Relaxed structures from a DFT study of F on O's site next to Sr on Hf's site in HfO2 (P21/c); on the O site with 3 Hf at a mean 2.08 Å

They can include metastable forms, forms that only their symmetry keeps from distorting, and reference structures, such as a clean host or a free molecule. Many lattices were held, and may come from another functional. Learned potentials proposed many of the starting structures, and made any amorphous part.

A supercell with the defect (1 F, 47 Hf, 95 O and 1 Sr atoms, net moment 1 μB), relaxed in HSE06:
144
Lattice="-4.2489 10.3633 -5.2169 4.2489 10.3633 5.2169 11.0918 -5.1816 -5.2374" pbc="T T T"
Sr 7.802 5.237 -8.947
O 6.069 6.584 -7.848
O 6.506 3.698 -7.668
O 6.689 9.046 -7.735
O 8.487 11.25 -7.057
O 8.472 0.866 -7.044
O 3.335 6.019 -7.028
O 8.561 6.095 -6.855
Hf 5.087 4.966 -6.759
Hf 5.098 10.131 -6.767
Hf 7.282 2.354 -6.304
Hf 7.287 7.536 -6.297
Hf 2.223 7.559 -6.337
O 9.018 3.455 -6.055
O 9.015 -1.703 -6.035
O 3.896 3.463 -6.006
O 3.926 8.622 -6.043
O -1.241 8.658 -6.01
O 9.01 8.67 -6.003
O 10.854 -3.84 -5.461
O 10.848 1.25 -5.353
O 0.65 6.415 -5.367
O 5.731 1.25 -5.335
O 5.726 6.421 -5.292
O 10.889 6.46 -5.285
O 0.607 11.634 -5.322
O 5.715 11.611 -5.349
O 10.847 11.559 -5.348
O 6.219 3.921 -5.09
O 1.12 9.094 -5.14
O 6.205 9.107 -5.117
O 8.042 1.718 -4.408
O 2.923 6.91 -4.423
O 8.011 6.943 -4.359
O 2.911 12.097 -4.422
O 8.018 12.06 -4.445
F -2.101 12.251 -4.422
Hf -0.406 7.851 -4.245
Hf 9.715 13.143 -4.159
Hf 4.65 13.16 -4.156
Hf 9.795 -2.417 -4.141
Hf 4.658 2.803 -4.143
Hf 9.75 2.806 -4.145
Hf 4.649 7.985 -4.141
Hf 9.745 7.996 -4.131
Hf -0.327 13.266 -4.12
Hf 6.886 0.197 -3.699
Hf 11.986 0.203 -3.705
Hf 1.792 5.385 -3.704
Hf 6.861 5.401 -3.692
Hf 11.993 5.408 -3.679
Hf 1.737 10.595 -3.704
Hf 6.856 10.569 -3.704
Hf 11.968 10.566 -3.716
Hf 6.874 15.755 -3.714
O 8.606 -0.886 -3.428
O 3.484 4.31 -3.407
O 8.592 4.33 -3.44
O -1.126 9.526 -3.351
O 3.454 9.497 -3.432
O 8.578 9.497 -3.409
O 3.49 14.69 -3.442
O 8.57 14.673 -3.434
O 10.403 11.628 -2.754
O 5.311 1.323 -2.723
O 10.417 1.331 -2.749
O 0.217 6.517 -2.736
O 5.293 6.522 -2.711
O 10.409 6.513 -2.719
O 5.296 11.689 -2.743
O 0.21 11.777 -2.691
O 5.303 16.883 -2.744
O 5.788 -1.34 -2.517
O 5.781 3.839 -2.492
O 10.876 3.846 -2.514
O 0.671 3.856 -2.517
O 5.768 9.025 -2.512
O 10.9 9.016 -2.517
O 0.709 9.077 -2.467
O 5.783 14.193 -2.516
O 0.706 14.26 -2.496
O 7.613 0.842 -1.81
O 2.485 0.874 -1.761
O 2.504 6.046 -1.812
O 7.591 6.029 -1.782
O 12.73 6.07 -1.832
O 2.492 11.233 -1.817
O 7.607 11.232 -1.817
O 2.518 16.416 -1.8
Hf 4.235 15.316 -1.565
Hf 4.214 -0.213 -1.531
Hf -0.921 4.964 -1.524
Hf 4.23 4.971 -1.528
Hf 9.326 4.971 -1.537
Hf 9.33 10.149 -1.546
Hf 4.207 10.156 -1.547
Hf -0.912 15.319 -1.512
Hf -0.889 10.208 -1.379
Hf 1.294 2.425 -1.165
Hf 6.457 2.359 -1.109
Hf 11.528 2.375 -1.11
Hf 1.333 7.522 -1.057
Hf 6.438 7.563 -1.093
Hf 11.556 7.56 -1.09
Hf 6.449 12.738 -1.091
Hf 1.341 12.756 -1.071
Hf 1.277 17.926 -1.105
O 8.165 3.433 -0.838
O 3.068 3.474 -0.794
O 13.159 3.51 -0.815
O 8.156 8.641 -0.815
O 3.023 8.651 -0.809
O 3.062 13.819 -0.83
O 4.875 6.447 -0.108
O 9.984 6.442 -0.125
O 4.88 11.62 -0.14
O 0.099 19.306 -0.048
O 0.268 3.923 0.103
O 10.439 3.927 0.098
O 5.397 3.956 0.113
O 0.237 9.107 0.144
O 5.344 9.117 0.089
O 10.468 9.109 0.094
O 0.252 14.266 0.117
O 5.361 14.292 0.1
O 2.078 6.888 0.787
O 7.178 6.941 0.807
O 12.3 6.897 0.784
O 2.099 12.075 0.795
O 7.179 12.088 0.809
O 2.037 17.32 0.823
Hf 3.792 7.999 1.07
Hf 8.909 7.997 1.068
Hf 3.793 13.173 1.055
Hf 6.036 5.442 1.537
Hf 6.007 10.576 1.512
O 2.633 4.305 1.808
O 2.607 9.483 1.816
O 7.732 9.506 1.81
O 2.626 14.692 1.787
O 4.466 11.715 2.447
O 4.442 6.541 2.495
O 4.935 9.046 2.676
Hf 3.346 10.137 3.693
